First-principles data

We ran GGA-PBEsol on vacancy-compensated Sr-doped Pca2₁ Hf0.5Zr0.5O2, Sr on 6.25% of cation sites and vacancies on 3.12% of O sites ((001) film at -2% biaxial strain, one quasi-random Hf15Zr15Sr2O62 cell, uniform polarization reversal with the polar and spacer layers swapping roles) (remark: the same calculation in r2SCAN+rVV10 missed its lab check; real films switch at far lower fields) and found that its intrinsic coercive field from the path's steepest slope (forward) is 7.0 MV/cm and its intrinsic coercive field from the path's steepest slope (backward) is 1.5 MV/cm.
We ran GGA-PBEsol on vacancy-compensated Sc-doped Pca2₁ HfO2, Sc on 6.25% of cation sites and vacancies on 1.56% of O sites ((111) film at +2% biaxial strain, one quasi-random Hf30Sc2O63 cell, uniform polarization reversal through the tetragonal structure) (remark: the same calculation in r2SCAN+rVV10 missed its lab check; real films switch at far lower fields) and found that its intrinsic coercive field from the path's steepest slope (forward) is 10.9 MV/cm and its intrinsic coercive field from the path's steepest slope (backward) is 11.5 MV/cm.
We ran DFT-LDA on wurtzite GaN co-doped with Li (4.17% of cation sites) and Hf (8.33% of cation sites) (stress-free, one quasi-random Ga42Hf4Li2N48 cell, uniform polarization reversal through the layered hexagonal structure) (remark: the same calculation in r2SCAN+rVV10 missed its lab check; real films switch at far lower fields) and found that its intrinsic coercive field from the path's steepest slope (forward) is 31.8 MV/cm and its intrinsic coercive field from the path's steepest slope (backward) is 30.3 MV/cm.
We ran DFT-LDA on wurtzite Al0.75Sc0.25N co-doped with Ca (8.33% of cation sites) and Ti (8.33% of cation sites) (stress-free, one quasi-random Al28Sc12Ti4Ca4N48 cell, uniform polarization reversal through the layered hexagonal structure) (remark: the same calculation in r2SCAN+rVV10 missed its lab check; real films switch at far lower fields) and found that its intrinsic coercive field from the path's steepest slope (forward) is 7.8 MV/cm and its intrinsic coercive field from the path's steepest slope (backward) is 5.9 MV/cm.
When vacancy-compensated Lu-doped Pca2₁ Hf0.5Zr0.5O2, Lu on 6.25% of cation sites and vacancies on 1.56% of O sites ((111) film at +2% biaxial strain, one quasi-random Hf15Zr15Lu2O63 cell, uniform polarization reversal with the polar and spacer layers swapping roles) is calculated with DFT-LDA (remark: the same calculation in r2SCAN+rVV10 missed its lab check; real films switch at far lower fields), the intrinsic coercive field from the path's steepest slope (forward) is 7.5 MV/cm and the intrinsic coercive field from the path's steepest slope (backward) is 6.5 MV/cm.
We ran r²SCAN on vacancy-compensated Ba-doped Pca2₁ Hf0.5Zr0.5O2, Ba on 3.12% of cation sites and vacancies on 1.56% of O sites ((001) film at -1% biaxial strain, one quasi-random Zr16Hf15BaO63 cell, uniform polarization reversal with the polar and spacer layers swapping roles) (remark: the same calculation in r2SCAN+rVV10 missed its lab check; real films switch at far lower fields) and found that its intrinsic coercive field from the path's steepest slope (forward) is 12.6 MV/cm and its intrinsic coercive field from the path's steepest slope (backward) is 10.4 MV/cm.
When Pca21-phase ZrO2 doped with 3.12% La and 3.12% Sc (cation-site basis) and containing 1.56% compensating O vacancies (O-site basis) (stress-free, one quasi-random Zr30LaScO63 cell, uniform polarization reversal through the tetragonal structure) is calculated with DFT-LDA (remark: the same calculation in r2SCAN+rVV10 missed its lab check; real films switch at far lower fields), the intrinsic coercive field from the path's steepest slope (forward) is 8.2 MV/cm and the intrinsic coercive field from the path's steepest slope (backward) is 6.8 MV/cm.
We ran DFT-LDA on wurtzite AlN with Mg on 16.7% of the cation sites and Hf on 16.7% of the cation sites ((0001) film at -3% biaxial strain, one quasi-random Al32Mg8Hf8N48 cell, uniform polarization reversal through the layered hexagonal structure) (remark: the same calculation in r2SCAN+rVV10 missed its lab check; real films switch at far lower fields) and found that its intrinsic coercive field from the path's steepest slope (forward) is 37.1 MV/cm and its intrinsic coercive field from the path's steepest slope (backward) is 35.9 MV/cm.
When Ti-substituted Pca2₁ HfO2, 12.5% of cation sites ((111) film at 0% biaxial strain, one quasi-random Hf28Ti4O64 cell, uniform polarization reversal through the tetragonal structure) is calculated with r2SCAN+rVV10 (remark: this method missed its lab check; the tetragonal structure is distorted; real films switch at far lower fields), the intrinsic coercive field from the path's steepest slope (forward) is 11.0 MV/cm and the intrinsic coercive field from the path's steepest slope (backward) is 15.2 MV/cm.
We ran GGA-PBEsol on wurtzite ZnS with Ca on 25% of the cation sites (stress-free, one quasi-random Zn36Ca12S48 cell, uniform polarization reversal through the layered hexagonal structure) (remark: the same calculation in r2SCAN+rVV10 missed its lab check; real films switch at far lower fields) and found that its intrinsic coercive field from the path's steepest slope (forward) is 23.8 MV/cm and its intrinsic coercive field from the path's steepest slope (backward) is 22.3 MV/cm.
When Ce-substituted Pca2₁ Hf0.5Zr0.5O2, 12.5% of cation sites ((111) film at -2% biaxial strain, one quasi-random Hf14Zr14Ce4O64 cell, uniform polarization reversal with the polar and spacer layers swapping roles) is calculated with r2SCAN+rVV10 (remark: this method missed its lab check; real films switch at far lower fields), the intrinsic coercive field from the path's steepest slope (forward) is 7.1 MV/cm and the intrinsic coercive field from the path's steepest slope (backward) is 4.7 MV/cm.
When polar o-ZrO2 co-doped on the cation sublattice with Al (6.25%) and Ta (6.25%) ((001) film at -2% biaxial strain, one quasi-random Zr28Al2Ta2O64 cell, uniform polarization reversal with the polar and spacer layers swapping roles) is calculated with GGA-PBEsol (remark: the same calculation in r2SCAN+rVV10 missed its lab check; real films switch at far lower fields), the intrinsic coercive field from the path's steepest slope (forward) is 9.6 MV/cm and the intrinsic coercive field from the path's steepest slope (backward) is 9.1 MV/cm.
When vacancy-compensated Ga-doped Pca2₁ Hf0.5Zr0.5O2, Ga on 12.5% of cation sites and vacancies on 3.12% of O sites ((001) film at +2% biaxial strain, one quasi-random Hf14Zr14Ga4O62 cell, uniform polarization reversal with oxygen crossing the cation planes, through Pbcm) is calculated with DFT-LDA (remark: the same calculation in r2SCAN+rVV10 missed its lab check; the polar phase is strongly distorted; includes an atom's hop to another site; real films switch at far lower fields), the intrinsic coercive field from the path's steepest slope (forward) is 20.5 MV/cm and the intrinsic coercive field from the path's steepest slope (backward) is 15.7 MV/cm.
We ran GGA-PBEsol on Pca2₁ Hf0.5Zr0.5O2 ((101) film at -1% biaxial strain, one quasi-random Hf16Zr16O64 cell, uniform polarization reversal with the polar and spacer layers swapping roles) (remark: the same calculation in r2SCAN+rVV10 missed its lab check; real films switch at far lower fields) and found that its intrinsic coercive field from the path's steepest slope (forward) is 12.6 MV/cm and its intrinsic coercive field from the path's steepest slope (backward) is 14.2 MV/cm.
When wurtzite AlN with Nd on 4.17% of the cation sites (stress-free, one quasi-random Al46Nd2N48 cell, uniform polarization reversal through the layered hexagonal structure) is calculated with r2SCAN+rVV10 (remark: this method missed its lab check; real films switch at far lower fields), the intrinsic coercive field from the path's steepest slope (forward) is 32.1 MV/cm and the intrinsic coercive field from the path's steepest slope (backward) is 32.1 MV/cm.
When Sr-doped polar orthorhombic (Pca2_1) ZrO2 with Sr on 3.12% of cation sites, compensating vacancies on 1.56% and uncompensated vacancies on 3.12% of the O sites (stress-free, one quasi-random Zr31SrO61 cell, uniform polarization reversal through the tetragonal structure) is calculated with GGA-PBEsol (remark: the same calculation in r2SCAN+rVV10 missed its lab check; real films switch at far lower fields), the intrinsic coercive field from the path's steepest slope (forward) is 7.5 MV/cm and the intrinsic coercive field from the path's steepest slope (backward) is 4.1 MV/cm.
When wurtzite GaN co-doped with Zn (12.5% of cation sites) and Ge (12.5% of cation sites) (stress-free, one quasi-random Ga36Zn6Ge6N48 cell, uniform polarization reversal through the layered hexagonal structure) is calculated with r2SCAN+rVV10 (remark: this method missed its lab check; real films switch at far lower fields), the intrinsic coercive field from the path's steepest slope (forward) is 39.8 MV/cm and the intrinsic coercive field from the path's steepest slope (backward) is 39.4 MV/cm.
When wurtzite GaN co-doped with Sr (4.17% of cation sites) and Hf (4.17% of cation sites) (stress-free, one quasi-random Ga44Sr2Hf2N48 cell, uniform polarization reversal through the layered hexagonal structure) is calculated with DFT-LDA (remark: the same calculation in r2SCAN+rVV10 missed its lab check; real films switch at far lower fields), the intrinsic coercive field from the path's steepest slope (forward) is 37.0 MV/cm and the intrinsic coercive field from the path's steepest slope (backward) is 35.9 MV/cm.
When Ca-doped polar orthorhombic (Pca2_1) ZrO2 with Ca on 3.12% of cation sites, compensating vacancies on 1.56% and uncompensated vacancies on 3.12% of the O sites (stress-free, one quasi-random Zr31CaO61 cell, uniform polarization reversal with oxygen crossing the cation planes, through Pbcm) is calculated with GGA-PBEsol (remark: the same calculation in r2SCAN+rVV10 missed its lab check; real films switch at far lower fields), the intrinsic coercive field from the path's steepest slope (forward) is 13.7 MV/cm and the intrinsic coercive field from the path's steepest slope (backward) is 13.1 MV/cm.
When vacancy-compensated Be-doped Pca2₁ HfO2, Be on 3.12% of cation sites and vacancies on 1.56% of O sites ((001) film at -2% biaxial strain, one quasi-random Hf31BeO63 cell, uniform polarization reversal with the polar and spacer layers swapping roles) is calculated with r²SCAN (remark: the same calculation in r2SCAN+rVV10 missed its lab check; real films switch at far lower fields), the intrinsic coercive field from the path's steepest slope (forward) is 15.1 MV/cm and the intrinsic coercive field from the path's steepest slope (backward) is 16.2 MV/cm.
We ran r²SCAN on Ti-substituted Pca2₁ Hf0.25Zr0.75O2, 3.12% of cation sites (stress-free, one quasi-random Zr24Hf7TiO64 cell, uniform polarization reversal with oxygen crossing the cation planes, through Pbcm) (remark: the same calculation in r2SCAN+rVV10 missed its lab check; real films switch at far lower fields) and found that its intrinsic coercive field from the path's steepest slope (forward) is 14.7 MV/cm and its intrinsic coercive field from the path's steepest slope (backward) is 14.7 MV/cm.
We ran GGA-PBEsol on Ce-substituted Pca2₁ ZrO2, 6.25% of cation sites ((111) film at +1% biaxial strain, one quasi-random Zr30Ce2O64 cell, uniform polarization reversal with oxygen crossing the cation planes, through Pbcm) (remark: the same calculation in r2SCAN+rVV10 missed its lab check; real films switch at far lower fields) and found that its intrinsic coercive field from the path's steepest slope (forward) is 14.4 MV/cm and its intrinsic coercive field from the path's steepest slope (backward) is 14.5 MV/cm.
When beryllium-doped wurtzite ZnO (25% of cation sites) ((0001) film at +2% biaxial strain, one quasi-random Zn36Be12O48 cell, uniform polarization reversal through the layered hexagonal structure) is calculated with r²SCAN (remark: the same calculation in r2SCAN+rVV10 missed its lab check; real films switch at far lower fields), the intrinsic coercive field from the path's steepest slope (forward) is 24.5 MV/cm and the intrinsic coercive field from the path's steepest slope (backward) is 26.1 MV/cm.
We ran DFT-LDA on polar orthorhombic (Pca21) HfO2 with Gd on 12.5% of the cation sites and F on 6.25% of the anion sites (stress-free, one quasi-random Hf28Gd4O60F4 cell, uniform polarization reversal with oxygen crossing the cation planes, through Pbcm) (remark: the same calculation in r2SCAN+rVV10 missed its lab check; real films switch at far lower fields) and found that its intrinsic coercive field from the path's steepest slope (forward) is 18.6 MV/cm and its intrinsic coercive field from the path's steepest slope (backward) is 17.9 MV/cm.
When vacancy-compensated Gd-doped Pca2₁ HfO2, Gd on 6.25% of cation sites and vacancies on 1.56% of O sites ((111) film at +3% biaxial strain, one quasi-random Hf30Gd2O63 cell, uniform polarization reversal with oxygen crossing the cation planes, through Pbcm) is calculated with r2SCAN+rVV10 (remark: this method missed its lab check; real films switch at far lower fields), the intrinsic coercive field from the path's steepest slope (forward) is 20.5 MV/cm and the intrinsic coercive field from the path's steepest slope (backward) is 18.8 MV/cm.
We ran r2SCAN+rVV10 on polar orthorhombic (Pca21) HfO2 with Gd on 6.25% of the cation sites and F on 3.12% of the anion sites (stress-free, one quasi-random Hf30Gd2O62F2 cell, uniform polarization reversal with oxygen crossing the cation planes, through Pbcm) (remark: this method missed its lab check; real films switch at far lower fields) and found that its intrinsic coercive field from the path's steepest slope (forward) is 18.6 MV/cm and its intrinsic coercive field from the path's steepest slope (backward) is 17.9 MV/cm.
When cadmium-doped wurtzite ZnO (8.33% of cation sites) ((0001) film at +3% biaxial strain, one quasi-random Zn44Cd4O48 cell, uniform polarization reversal through the layered hexagonal structure) is calculated with r²SCAN (remark: the same calculation in r2SCAN+rVV10 missed its lab check; real films switch at far lower fields), the intrinsic coercive field from the path's steepest slope (forward) is 15.2 MV/cm and the intrinsic coercive field from the path's steepest slope (backward) is 15.1 MV/cm.
When polar orthorhombic (Pca21) HfO2 with Sr on 3.12% of the cation sites and Mo on 3.12% of the cation sites (stress-free, one quasi-random Hf30SrMoO64 cell, uniform polarization reversal with oxygen crossing the cation planes, through Pbcm) is calculated with r²SCAN (remark: the same calculation in r2SCAN+rVV10 missed its lab check; real films switch at far lower fields), the intrinsic coercive field from the path's steepest slope (forward) is 18.8 MV/cm and the intrinsic coercive field from the path's steepest slope (backward) is 20.1 MV/cm.
We ran r²SCAN on polar orthorhombic (Pca21) HfO2 with La on 6.25% of the cation sites and Nb on 6.25% of the cation sites ((001) film at 0% biaxial strain, one quasi-random Hf28La2Nb2O64 cell, uniform polarization reversal through the tetragonal structure) (remark: the same calculation in r2SCAN+rVV10 missed its lab check; real films switch at far lower fields) and found that its intrinsic coercive field from the path's steepest slope (forward) is 11.8 MV/cm and its intrinsic coercive field from the path's steepest slope (backward) is 13.2 MV/cm.
We ran DFT-LDA on vacancy-compensated In-doped Pca2₁ ZrO2, In on 6.25% of cation sites and vacancies on 1.56% of O sites ((001) film at 0% biaxial strain, one quasi-random Zr30In2O63 cell, uniform polarization reversal with oxygen crossing the cation planes, through Pbcm) (remark: the same calculation in r2SCAN+rVV10 missed its lab check; real films switch at far lower fields) and found that its intrinsic coercive field from the path's steepest slope (forward) is 17.4 MV/cm and its intrinsic coercive field from the path's steepest slope (backward) is 15.2 MV/cm.
When wurtzite AlN co-doped with Ga (12.5% of cation sites) and Y (12.5% of cation sites) (stress-free, one quasi-random Al36Ga6Y6N48 cell, uniform polarization reversal through the layered hexagonal structure) is calculated with r2SCAN+rVV10 (remark: this method missed its lab check; real films switch at far lower fields), the intrinsic coercive field from the path's steepest slope (forward) is 29.1 MV/cm and the intrinsic coercive field from the path's steepest slope (backward) is 29.5 MV/cm.
When iron-doped wurtzite AlN (4.17% of cation sites) (stress-free, one quasi-random Al46Fe2N48 cell, uniform polarization reversal through the layered hexagonal structure) is calculated with r²SCAN (remark: the same calculation in r2SCAN+rVV10 missed its lab check; real films switch at far lower fields), the intrinsic coercive field from the path's steepest slope (forward) is 32.0 MV/cm and the intrinsic coercive field from the path's steepest slope (backward) is 32.0 MV/cm.